First-principles data

According to HISS, an O dangling bond (backed by one Hf) near the interface of amorphous HfO2 on monolayer WSe2 (1.3 Å into the amorphous HfO2 from interface 1) (remark: one site in one model; shallow levels aren't counted) has a ground-state charge for an electron chemical potential at the VBM of monolayer WSe2 of 1 e and a charge state with the lowest formation energy for EF at the CBM of ML WSe2 of -1 e.